Calculated properties

Compound & Space group & System & Functional & Remark & Result \\
\hline
copper disulphide & No. 58 & r2SCAN cell and atomic positions, with b > a > c & LAK + Boltzmann transport with a constant relaxation time & the same calculation in r2SCAN missed its lab check on Hall coefficients for a constant mean free path & ordinary weak-field Hall coefficient at 295 K (negative if electron-like) (field along a) 1.70 ×10⁻¹⁰ m³/C; ordinary weak-field Hall coefficient at 295 K (negative if electron-like) (field along b) 2.09 ×10⁻¹⁰ m³/C; ordinary weak-field Hall coefficient at 295 K (negative if electron-like) (field along c) 2.90 ×10⁻¹⁰ m³/C; ordinary weak-field Hall coefficient at 295 K (negative if electron-like) (averaged over directions) 2.23 ×10⁻¹⁰ m³/C \\
reaction of adsorbed NH with adsorbed O to give adsorbed OH and adsorbed N on the Si-terminated (111) surface of NiSi$_2$ & - & - & harmonic transition-state theory on optB88-vdW//rev-vdW-DF2 & the same calculation in rev-vdW-DF2 missed its lab check on barriers; a lower minimum lies just before the saddle & log10 of the forward rate constant in s⁻¹ (200 °C, per site at unit coverages) 13.0; log10 of the forward rate constant in s⁻¹ (300 °C, per site at unit coverages) 13.1; log10 of the forward rate constant in s⁻¹ (400 °C, per site at unit coverages) 13.1 \\
SiH$_3$ adsorbed on Si(100)-(2×1) with one OH and one H per dimer, all OH on the same side of the row & - & undissociated, 0.85 molecules/nm² & rev-vdW-DF2//r²SCAN+rVV10 & not checked against measurements; at best metastable, as a reacted form is lower in r2SCAN+rVV10; a bond of the surface opens & adsorption energy (negative if bound) -0.84 eV \\
polar orthorhombic (Pca21) HfO2 with Sc on 6.25% of the cation sites and compensating vacancies on 1.56% of the O sites & - & stress-free, one quasi-random Hf30Sc2O63 cell & HSE06 on r²SCAN+rVV10 geometries & not checked against measurements & theoretical band gap (counting any defect levels) 5.1 eV \\
monoclinic HfO$_2$($\bar{1}$11) hydroxylated to 2.3 bridged and 2.3 terminal OH groups/nm² & - & Hf atom (bonded to 3 N and 5 C) of intact adsorbed HfCp(NMe2)3, adsorbate coverage of 0.76 per nm² & HSE06 ΔSCF on r²SCAN+rVV10 geometries & its lab check passed, but had no case like this; its calibration, in a metal, may not carry over; less sure for a transition metal in a compound & core-level Hf 4f7/2 binding energy (from the vacuum level of the adsorbate-free surface, calibrated to one measured line) 21.19 eV \\
non-crystalline In–Ga–Zn oxide with [In]:[Ga]:[Zn] = 2:2:1 & - & O atom (neighbours Ga at 1.85 Å (which has 4 O), Ga at 1.96 Å (5 O), In at 2.09 Å (6 O)), quenched, defect-free, sample ID 6 & LAK ΔSCF on r²SCAN geometries & not checked against measurements; a learned potential made the glass & core-level O 1s binding-energy shift (relative to its element's mean in the defect-free film) -0.06 eV \\
gas-phase reaction AuCl(PF3) → AuCl + PF3 & - & - & CCSD(T)//PBE0-D3(BJ) & - & bond dissociation enthalpy at 298 K 225.3 kJ/mol \\
TiN(111), with a full layer of O in the places of the next N, and H on one O in three & - & etch step *Ti + *OH + HCl(g) → *Ti-Cl + H2O(g) (HCl turning OH into H2O), 0.93 nm² surface cell & r²SCAN+rVV10 & a structure isn't fully relaxed & zero-point correction to the activation barrier (from the adsorbed state) 0.11 eV; zero-point correction to the transition-state energy (relative to the separated reactants) 0.14 eV \\
the gas-phase dissociation Si(NMe2)(OMe) → Si(OMe) + NMe2 & - & - & B2GP-PLYP-D3(BJ)//ωB97X-D3(BJ) & not checked against measurements & bond dissociation energy at 0 K 3.95 eV \\
CH$_3$NC(CH)O adsorbed on the Ru(10$\bar{1}$1) surface & - & - & rev-vdW-DF2 & - & net Bader charge on the adsorbate -0.77 e; work function change on adsorption (one adsorbate per 0.93 nm²) 0.30 eV; highest harmonic wavenumber of the adsorbate 3009 cm-1 \\
V adatom on a free-standing 1T-HfS$_2$ monolayer containing a single top-layer S vacancy & - & as adsorbed, incident from above & r²SCAN+rVV10 & - & Bader charge of V 0.68 e; shortest V-S distance 2.37 Å; shortest V-Hf distance 3.01 Å \\
hydroxylated monoclinic ZrO2(-111), with 4.5 bridging OH per nm² & - & reaction O-H* + HfCl4 → O-HfCl3* + HCl, 1.33 nm² cell, gas at 10 Pa & transition-state theory on rev-vdW-DF2//r²SCAN+rVV10 & this method missed its lab check on sticking probabilities; a higher saddle may lie on the way; an unconfirmed saddle; includes a rearrangement of the surface; the saddle covers only part of the step; the saddle may be that of another motion; with estimated vibrations & log10 of the net rate per site in s⁻¹, ignoring competing reactions (150 °C) 0.8; log10 of the net rate per site in s⁻¹, ignoring competing reactions (250 °C) 3.3; log10 of the net rate per site in s⁻¹, ignoring competing reactions (350 °C) 4.0; log10 of the net rate per site in s⁻¹, ignoring competing reactions (450 °C) 4.0 \\
amorphous InGaO_x (In/Ga = 1/1) & - & O atom (bonded to 2 In and 1 Ga at 1.83 to 2.13 Å), quenched, defect-free, sample ID 3 & r²SCAN & such values missed their lab check; a learned potential made the glass & quadrupole coupling C_Q of ¹⁷O 5.40 MHz; field-gradient asymmetry η 0.32 \\
reaction [Ni(H$_2$O)$_6$]²⁺ + H$_3$SiO$_4$⁻ ⇌ [Ni(H$_3$SiO$_4$)(H$_2$O)$_5$]⁺ + H$_2$O in aqueous solution & - & ligand, in any protonation state: silicate & PBE0-D3(BJ)/SMD//B3LYP-D4 with no outer waters & the same calculation in ωB97M-V/SMD missed its lab check; the method's mean absolute error on like measurements is 8.8 log units & log10 of the binding constant at 25 °C 10.8 \\
fragmentation of adsorbed AlH(CH$_3$)Br into AlHBr and CH$_3$ adspecies on Al-terminated Al$_3$Ti(110) & - & - & optB88-vdW//rev-vdW-DF2 & the same calculation in rev-vdW-DF2 missed its lab check; the saddle is mainly another motion than the bond's breaking & activation barrier from the adsorbed reactant 0.52 eV; energy of the transition state relative to the gas-phase reactant -1.29 eV \\
reaction GeOCl(g) + e⁻ → GeO(g) + Cl⁻(g) & - & - & ωB97M-V//ωB97X-D3(BJ) & not checked against measurements & thermochemical threshold energy at 0 K -2.20 eV \\
wurtzite-structure (B4) CoO(0001) with 5.7 bridging OH per nm², standing in for the native oxide of cobalt & - & reaction Ru(EtCp)2 → C14H17Ru* + H* (by C-H scission, and then H2O leaves to the gas; Ru(EtCp)2 = bis(ethylcyclopentadienyl)ruthenium) at a full inhibitor layer of aniline (bound by aniline + OH* → C6H6N* + H2O; 3.6 per nm²), less one molecule per cell,, 1.40 nm² surface unit cell, gas-phase pressure of 10 Pa & transition-state theory on HSE06-D3(BJ)//r²SCAN+rVV10 & not checked against measurements; an unconfirmed saddle; other bonds change too; the reference layer relaxed to a lower form; with estimated vibrations & log10 of the reverse rate constant in s⁻¹ (250 °C) 9.3 \\
amorphous In-Ga oxide (In:Ga = 2:1) & - & O atom (bonded to 3 In; to 3 In and 1 Ga without the defect; 3.97 Å from the defect) at interstitial H (charge -1; as H on metal; nearest metals In at 1.9 Å, Ga at 2.4 Å, In at 2.6 Å, Ga at 2.9 Å and In at 3.0 Å) & r²SCAN & such values missed their lab check; a learned potential made the glass; usually not the lowest form at this charge & quadrupole coupling C_Q of ¹⁷O 1.83 MHz; field-gradient asymmetry η 0.43 \\
phosphorus substituting for a single nickel atom 0.7 Å beneath the nickel-terminated (100) surface of delta-Ni$_2$Si & - & c > a > b cell setting & rev-vdW-DF2 & this method missed its lab check on pure metals; the clean slab may be magnetic & substitution energy (P taken from gaseous PH3 minus 3/2 H2, Ni returned to ferromagnetic solid Ni) -0.04 eV \\
freestanding (100)-oriented brookite (Pbca) TiO$_2$ film 10 cation layers thick & - & Miller indices referred to a 9.2 × 5.4 × 5.1 Å cell, clean surface & one-shot HSE06 on r²SCAN+rVV10 orbitals and geometries & not checked against measurements; one-shot gaps come out too wide in this compound; the k-mesh can miss a band edge & electron affinity (mean of both faces) 4.50 eV; theoretical band gap (counting any surface states) 4.2 eV \\
sulfur adatom on a free-standing trigonal-prismatic (2H) MoTe$_2$ monolayer & - & - & HSE & such sites, shapes and spins missed their lab check & net spin moment (charge 0) 0.0 μB; distance from the S atom to its nearest neighbour, Te (charge 0) 2.26 Å; height of the S atom above the sheet's outer atomic plane (charge 0) 2.08 Å; Bader charge of the S atom (charge 0) -0.66 e; distance from the S atom to its nearest neighbour, Te (charge -1) 2.28 Å; height of the S atom above the sheet's outer atomic plane (charge -1) 2.03 Å \\
α-cristobalite SiO2(101) with 4.9 single silanols per nm² & - & C atom (in C16H41HfN4; bonded to 2 H, N and C; one of 8 alike) of reacted Hf(NEt2)4 (turned into C16H41HfN4 (with H from the slab, on O)), coverage 0.61 per nm² & PBEsol ΔSCF on r²SCAN+rVV10 geometries & its lab check passed, but had no case like this; other products may be lower & core-level C 1s binding energy (from the vacuum level of the adsorbate-free surface, calibrated to one measured line) 290.38 eV \\
dissociative electron ionisation of an isolated MoF$_3$Cl$_2$ molecule into MoF$_2$Cl$_2$⁺, atomic fluorine and 2 outgoing electrons & - & - & PBE0-D3(BJ)//ωB97X-D3(BJ) & not checked against measurements & thermochemical threshold energy at 0 K 12.65 eV \\
a-Si$_3$N$_4$ with 4.3 NH$_2$/nm² and 4.3 NH/nm² & - & reaction N-H* + HfI4 → N-HfI3* + HI at a full inhibitor layer of acetic acid (bound by AcOH + NH2* → C2H3O2* + NH3; 4.3 per nm²), less one molecule per cell,, 1.16 nm² supercell & rev-vdW-DF2//r²SCAN+rVV10 & not checked against measurements; its edge-sharing tetrahedra may be unusually reactive; one patch of a glass that a learned potential made; the slab has a lower form & transition-state energy (relative to the separated reactants) 0.16 eV; activation barrier (from the adsorbed state) 1.60 eV; shift of the transition-state energy by the inhibitor (inhibited less uninhibited surface, each at its best site) 1.27 eV; reaction energy (from the separated reactants to the separated products) -0.37 eV \\
Al$_7$InN$_8$ & No. 8 & potassium at the indium position ($\mathrm{K_{In}}$), atomically ordered alloy & r²SCAN with HSE06 band edges & a further charge may be stable & highest stable charge 0.00 e; lowest stable charge -2 e \\
borophosphosilicate glass (BPSG) with 3 B and 2 P atoms per 14 Si atoms (Si$_{28}$B$_6$P$_4$O$_{75}$ cell) & - & one H2O molecule, bottleneck in one cell, ring of 6 Si + 3 B + 1 P + 10 O, center 1.98 Å from the closest atom of the pristine glass, closest contact d(H–O) = 1.77 Å & r²SCAN+rVV10 & not checked against measurements; the glass is a bond-switching model & barrier to permeation (highest point of the easiest path through the glass, relative to the free gas) 0.06 eV; barrier to diffusion (highest point of the easiest path through the glass, relative to the lowest site) 0.79 eV; zero-point correction to the barrier to permeation 0.10 eV \\
non-crystalline In–Ga–Zn oxide with [In]:[Ga]:[Zn] = 4:1:1 & - & O atom (bonded to 2 In, 1 Ga and 1 Zn; to 2 In and 1 Ga without the defect; 3.44 Å from the defect) at an O vacancy holding two H (charge +2; as one H on metal and a hydroxyl; the missing O was bonded to 2 In, 1 Ga and 1 Zn; nearest metals In at 1.6 Å, Ga at 2.4 Å, In at 2.5 Å, Zn at 2.8 Å and In at 3.7 Å) & r²SCAN & such values missed their lab check; a learned potential made the glass & quadrupole coupling C_Q of ¹⁷O 2.41 MHz; field-gradient asymmetry η 0.72 \\
CH$_3$I adsorbate on an ε-TaN(10$\bar{1}$1) slab with N termination & - & - & RPBE//rev-vdW-DF2 & the same calculation in rev-vdW-DF2 missed its lab check & adsorption energy (negative if bound) -0.77 eV; formation energy (against CH4(g), HI(g) and H2(g)) -0.04 eV \\
H-terminated Ge(100)-(2×1) (one H per dimer atom) & - & band of the antisymmetric C-H stretch of CH2 bonded to C and N (2 modes per cell) at the reacting site after the step Ge-H* + Hf(NEtMe)4 → Ge-Hf(NEtMe)3* + HNEtMe, cell area 1.3 nm² & r²SCAN+rVV10 & not checked against measurements; this method's intensities are noisy on Si and Ge, and weak ones by twofold or more; the product may have lower forms & infrared intensity (per cell, field normal to the surface) 27 km/mol \\
titanium & No. 194 & Si impurity & PBEsol on r²SCAN geometries & the same calculation in r2SCAN missed its lab check on differences between solutes & equilibrium activation energy of diffusion by vacancies, from its most stable site 3.29 eV \\
O vacancy in the vicinity of the a-InGaZnO$_4$/a-SiO$_2$ interface (model no. 2) & - & 6.6 Å into the amorphous InGaZnO4 from interface 1, total charge +1, reaction: H in the O vacancy → the vacancy + H on a nearby anion & HISS + transition-state theory with a kT/h prefactor & one path at one site in one model; not checked against measurements & log10 of the zero-point-corrected forward rate per second (at 125 °C) -7.5; log10 of the zero-point-corrected forward rate per second (at 400 °C) 1.0 \\
titanium monocarbide & No. 225 & platinum at the carbon position ($\mathrm{Pt_{C}}$), rich conditions defined by equilibrium with the elemental solids or by vacancy formation energies falling to zero, other intermetallic or compound phases disregarded & PBEsol on r²SCAN geometries & not checked against measurements & solution energy (Ti-rich, Pt from bulk Pt) 4.22 eV; solution energy (C-rich, Pt from bulk Pt) 4.89 eV \\